First-principles data

r2SCAN run on Rh (Fm-3m), Be on Rh's site at the coherent twin boundary on (111) (remark: this method missed its lab check) finished: Δγ per 1% of sites (dilute random solution estimate) = -6.4 mJ/m²
r2SCAN (VASP) run on ruthenium metal (Fm-3m), In_Ru at the (111) intrinsic stacking fault (remark: this method missed its lab check; the reference site may not be converged) finished: Δγ per 1% of sites (dilute random solution estimate) = 33.2 mJ/m²